DFT results

FePd2Se2 in Ibam / GGA-PBEsol / mean atomic volume 15.3 Å³/atom
KBe2(BO3)F2 in P321 / r2SCAN meta-GGA / volumetric mass density 2.33 g cm⁻³ / atomization energy per atom 5.79 eV atom⁻¹ [measured: KBe2(BO3)F2 (R32): density 2.4 g/cm³ (single crystal)]
cesium nickel oxide CsNiO2 in C2/c / r2SCAN+U / volumetric mass density 4.20 g cm⁻³ / energy above the lowest-energy combination of other phases 10 meV atom⁻¹
thallium magnesium tin sulfide Tl2MgSnS4 in I-42m / r2SCAN meta-GGA / net magnetic moment μ 0.00 μB/atom
indium chloride InCl3 in R-3c, ISPIN = 1 / r2SCAN meta-GGA / mean atomic volume 24.8 Å³/atom
LiLuOF2 in Cmcm / HSE06 hybrid DFT / mean atomic volume 11.5 Å³/atom
potassium sodium rhodium hydride K2NaRhH6 in Fm-3m / r2SCAN meta-GGA / net magnetic moment μ 0.00 μB/atom
MnH2F3(HF2) in C2 / r2SCAN+U+rVV10 / volumetric mass density 2.51 g cm⁻³ / energy above the lowest-energy combination of other phases 51 meV atom⁻¹
Mg-V-Ga compound MgV2Ga4 in I4/mmm / GGA-PBE / heat of formation -0.17 eV atom⁻¹
NbSeBr2 in C2/m / r2SCAN+rVV10 / mean atomic volume 27.8 Å³/atom
LiPdBe in P4mm / r2SCAN meta-GGA / modulus of elasticity in shear 26 GPa / E 66 GPa
B2O3 in I213 / r2SCAN meta-GGA / volumetric mass density 0.53 g cm⁻³ / energy above the lowest-energy combination of other phases 38 meV atom⁻¹ / atomization energy per atom 6.69 eV atom⁻¹ [measured: B2O3 (amorphous): density 1.84 g/cm³ (commercial glass, from specific gravity); B2O3 (phase not stated): cohesive energy 6.18 eV per atom]